Calculated properties

r2SCAN meta-GGA run on Hf4Re3Al(011) (space group Pmmm) finished: surface formation energy = 2.66 J m-2